- LiPt$_4$CuZnAl (112) surface (space group #123): PBEsol workfunction 4.8 eV
- B2 ZrOs (100) surface: r2SCAN workfunction 3.4 eV
- GaTh2N2 (space group P4/nmm), (102) surface: LDA workfunction 3.4 eV
- KThIr$_3$Si$_3$ (001) surface (space group #129): r2SCAN+rVV10 workfunction 2.4 eV